DFT results

TiFe2Co5 [I4/mmm]
functional: DFT-PBEsol
polycrystalline shear wave velocity: 2.967 km/s
Debye temperature (elastic): 444.4 K

orthorhombic Ti$_2$Cr$_2$CuTe$_8$ [Imm2]
functional: SevenNet-l3i5 (machine-learned potential)
polycrystalline shear wave velocity: 1.429 km/s
Debye temperature (elastic): 159.4 K

NbVNi6 [P-6m2]
functional: DFT (r2SCAN)
polycrystalline shear wave velocity: 3.357 km/s
Debye temperature (elastic): 495.6 K

orthorhombic Y$_4$Al$_5$Zn [Amm2]
functional: PET-MAD-S 1.6 (machine-learned potential)
polycrystalline shear wave velocity: 3.169 km/s
Debye temperature (elastic): 370.1 K

orthorhombic MgZnHf$_4$O$_{10}$ [Amm2]
functional: MACE-MPA-0 (machine-learned potential)
polycrystalline shear wave velocity: 2.803 km/s
Debye temperature (elastic): 390.4 K

Fe4As4TeSe3 [P1]
functional: PET-OMat-S (machine-learned potential)
polycrystalline shear wave velocity: 3.423 km/s
Debye temperature (elastic): 442.8 K

orthorhombic FeOsIn$_6$ [Pmn2$_1$]
functional: PET-OMat-S (machine-learned potential)
polycrystalline shear wave velocity: 2.280 km/s
Debye temperature (elastic): 267.5 K

monoclinic Hg$_2$Zn$_3$Cd$_5$S$_4$Se$_6$ [Cm]
functional: PET-OMAD-S (machine-learned potential)
polycrystalline shear wave velocity: 1.776 km/s
Debye temperature (elastic): 203.3 K